Simulation summary

the Si_C defect near the polar-face SiO2/4H-SiC interface (3.0 Å into the 4H-SiC from interface 2, the C face, (000-1), of 4H-SiC against SiO2, at a site bonded to 4 Si) was studied in HSE06 (remark: one site in one model; one charge is only metastable; this method missed its lab check), where its (0/-2) charge transition level above the VBM of amorphous SiO2 equals 5.69 eV and its energy from the 0/-2 transition level up to the amorphous SiO2 CBM equals 1.78 eV.

Within HSE06, an O vacancy near the interface of monoclinic HfO2 with its (001) face on amorphous SiO2 (5.9 Å into the monoclinic HfO2 from interface 2, at a site bonded to 3 Hf) (remark: one site in one model; this method missed its lab check) is found to have a (+1/0) charge transition level above the VBM of amorphous SiO2 of 4.77 eV, an energy from the +1/0 transition level up to the amorphous SiO2 CBM of 2.70 eV, a 0/-1 transition energy with respect to the valence-band top of monoclinic HfO2 of 5.40 eV, a (0/-1) defect level below EC of monoclinic HfO2 of 0.28 eV, a (0/-1) charge transition level above the VBM of amorphous SiO2 of 6.00 eV and an energy from the 0/-1 transition level up to the amorphous SiO2 CBM of 1.48 eV.